1. gaseous HfEt(NMe2), name: (dimethylamido)(ethyl)hafnium: ωB97M-V//ωB97X-D3(BJ) (remark: not checked against measurements; the spin-orbit correction may lower a closed shell slightly too much) IP_vert 6.31 eV, adiabatic IP (cation undergoes rearrangement) 5.92 eV
2. LaRhSi (lanthanum rhodium silicide) in P213, r2SCAN structure: r2SCAN+SOC + Boltzmann transport with a constant relaxation time (remark: the same calculation in r2SCAN missed its lab check on Hall coefficients for a constant mean free path) ordinary Hall effect (OHE) coefficient at 295 K (weak field, negative for electrons) 10.2 ×10⁻¹⁰ m³/C